With r²SCAN+rVV10 with HSE06 band edges, we obtain for Re (0001) on an ilmenite-type ZnTiO3 (0001) substrate an electron barrier of 1.82 eV. With r²SCAN with hybrid band edges, we obtain for amorphous Be0.9Ta0.1O1.15 on 4H-SiC (remark: a learned potential made the glass; this method failed a lab check: barrier for electrons) an electron barrier of 1.791 eV. With r²SCAN with HSE06 band edges, we obtain for RuAl on CdSe(000-1) (remark: this method failed a lab check: a barrier's change between two contacts on one III–V crystal; this method failed a lab check: a barrier's change between two nitrides or other such compounds on Si or Ge) an electron barrier of 0.22 eV and a hole barrier of 1.20 eV. With r²SCAN with HSE06 band edges, we obtain for the diamond (100)/W interface (remark: this method failed its lab check) an electron barrier of 3.91 eV and a hole barrier of 1.39 eV. With r²SCAN with hybrid band edges, we obtain for amorphous Be0.6Mg0.4O0.73N0.18 on monolayer MoS2 (remark: a learned potential made the glass; this method failed its lab check) an electron barrier of 3.146 eV and a hole barrier of 0.142 eV. Calculations on Fm-3m Au(111) on P-3m1 HfS2(0001) with r²SCAN+rVV10 with HSE06 band edges (remark: this method failed a lab check: a barrier's change between two metals on one substrate) yield an electron barrier of 0.27 eV and a hole barrier of 1.57 eV. Calculations on the AlN (0001)/HfGa3 interface with r²SCAN with HSE06 band edges (remark: this method failed its lab check) yield an electron barrier of 2.46 eV and a hole barrier of 3.14 eV. With r²SCAN+rVV10 with HSE06 band edges, we obtain for Fm-3m YH2(111) on R-3c AlF3(0001) (remark: this method failed a lab check: a barrier's change between two metals on one substrate) an electron barrier of 2.63 eV and a hole barrier of 8.11 eV. Calculations on monolayer WSe2 on Cd(10-10) with r²SCAN+rVV10 with HSE06 band edges (remark: this method failed a lab check: a barrier's change between two contacts, against spectra) yield an electron barrier of 0.658 eV and a hole barrier of 1.092 eV. Calculations on the δ-NbN (100)/Lu2Si2O7 (110) contact with r²SCAN+rVV10 with HSE06 band edges (remark: this method failed a lab check: a barrier's change between two metals on one substrate) yield an electron barrier of 1.88 eV and a hole barrier of 4.84 eV. With r²SCAN+rVV10 with HSE06 band edges, we obtain for the Ag (111)/SiO2 (101) [I-42d] contact (remark: this method failed a lab check: a barrier's change between two metals on one substrate) an electron barrier of 3.44 eV and a hole barrier of 4.39 eV. Experiment gives Ag on SiO2 (amorphous) a Schottky barrier for electrons of 4.1 eV (film, MOS capacitance-voltage). With r²SCAN+rVV10 with HSE06 band edges, we obtain for the Ti3Al (10-10)/MgTe (10-10) contact (remark: this method failed a lab check: a barrier's change between two metals on one substrate) an electron barrier of 1.41 eV and a hole barrier of 1.70 eV. With r²SCAN+rVV10 with HSE06 band edges, we obtain for the Re (0001)/ML PdS2 junction (remark: the sheet didn't stay whole; this method failed a lab check: a barrier's change between two contacts, against spectra) an electron barrier of 1.096 eV and a hole barrier of 1.141 eV. With r²SCAN+rVV10 with HSE06 band edges, we obtain for the TiW (100) [bcc (100)]/SiO2 (001) [P41212] contact (remark: this method failed a lab check: a barrier's change between two metals on one substrate) an electron barrier of 2.99 eV and a hole barrier of 4.57 eV. Calculations on the Sn (110)/hexagonal MoTe2 (0001) contact with r²SCAN+rVV10 with HSE06 band edges (remark: this method failed a lab check: a barrier's change between two metals on one substrate) yield an electron barrier of 0.65 eV and a hole barrier of 0.56 eV. Calculations on Pt substituting for Pd at the Pd(001)/GaAs(001) interface (1.56×10¹⁴ cm⁻²) with HSE06 (remark: this method puts another site lower; an idealized interface; the same calculation in r2SCAN failed its lab check on Si and Ge) yield an electron barrier of 0.82 eV and a hole barrier of 0.53 eV. With r²SCAN+rVV10 with HSE06 band edges, we obtain for CuAu (101) on a litharge-type PbO (001) substrate an electron barrier of 0.91 eV. Calculations on the Ta2N (10-10)/LaGaO3 (110) contact with r²SCAN+rVV10 with HSE06 band edges (remark: this method failed a lab check: a barrier's change between two metals on one substrate) yield an electron barrier of 1.29 eV and a hole barrier of 4.22 eV. Calculations on the ZrRu (110)/Si2N2O (010) contact with r²SCAN+rVV10 with HSE06 band edges (remark: this method failed a lab check: a barrier's change between two metals on one substrate) yield an electron barrier of 3.27 eV and a hole barrier of 3.38 eV. Calculations on the AlP (001)/HfN interface with r²SCAN with HSE06 band edges (remark: this method failed a lab check: a barrier's change between two contacts on one III–V crystal; this method failed a lab check: a barrier's change between two nitrides or other such compounds on Si or Ge) yield an electron barrier of 0.43 eV and a hole barrier of 1.83 eV. With r²SCAN with HSE06 band edges, we obtain for Ti2AlN on O-terminated diamond(001) (remark: this method failed its lab check) an electron barrier of 3.02 eV and a hole barrier of 2.28 eV. With r²SCAN with HSE06 band edges, we obtain for ScAs on CdS(0001) (remark: this method failed a lab check: a barrier's change between two contacts on one III–V crystal; this method failed a lab check: a barrier's change between two nitrides or other such compounds on Si or Ge) an electron barrier of 0.28 eV and a hole barrier of 1.88 eV. Calculations on the VN (100)/OsP2 (101) contact with r²SCAN+rVV10 with HSE06 band edges (remark: this method failed a lab check: a barrier's change between two metals on one substrate) yield an electron barrier of 0.97 eV and a hole barrier of 0.41 eV. With r²SCAN+rVV10 with HSE06 band edges, we obtain for P63/mmc Ti2AlN(10-10) on I41/amd YPO4(100) (remark: this method failed a lab check: a barrier's change between two metals on one substrate) an electron barrier of 2.79 eV and a hole barrier of 5.08 eV. With r²SCAN+rVV10 with HSE06 band edges, we obtain for the Cu (110)/ML WSi2N4 junction (remark: this method failed a lab check: a barrier's change between two contacts, against spectra) an electron barrier of 0.442 eV and a hole barrier of 2.252 eV. Calculations on Si in place of Ga at the interface of NiAl(001) on GaAs(001) (1.56×10¹⁴ per cm²) with r2SCAN (remark: a lone dopant may differ; an idealized interface; this method failed its lab check on Si and Ge) yield an electron barrier of 0.07 eV and a hole barrier of 0.89 eV. Calculations on W(110) on CaO(001) (rock salt structure) with r²SCAN+rVV10 with HSE06 band edges yield an electron barrier of 2.17 eV. With r²SCAN with HSE06 band edges, we obtain for the Ge (110)/TiRh3 interface (remark: this method failed its lab check) an electron barrier of 0.58 eV and a hole barrier of 0.07 eV. With r²SCAN+rVV10 with HSE06 band edges, we obtain for the Co2MnSi (211)/CdAs2 (100) contact (remark: this method failed a lab check: a barrier's change between two metals on one substrate) an electron barrier of 0.00 eV and a hole barrier of 0.91 eV. Calculations on the hexagonal C (0001)/AlGaN2 (010) [wurtzite (10-10)] contact with r²SCAN+rVV10 with HSE06 band edges (remark: this method failed a lab check: a barrier's change between two metals on one substrate) yield an electron barrier of 2.51 eV and a hole barrier of 1.88 eV. With r²SCAN with HSE06 band edges, we obtain for Gd5Si3 on 4H-SiC(000-1) (remark: this method failed its lab check; 4f levels left out) an electron barrier of 2.40 eV and a hole barrier of 0.74 eV. Calculations on the β-Ga2O3 (001)/Ni2B interface with r²SCAN with HSE06 band edges (remark: this method failed its lab check) yield an electron barrier of 0.64 eV and a hole barrier of 3.55 eV.